| Crystal | System | Functional | Remark | Length of the new Si-O bond in the product [Å] |
|---|---|---|---|---|
| a-SiO2 slab with 4.1 surface OH per nm² | reaction O-H* + SiHCl3 → O-SiHCl2* + HCl, 1.45 nm² cell | r2SCAN+rVV10 | one patch of a glass that a learned potential made; the reference surface relaxed to a lower form; the slab has a lower form | 1.60 |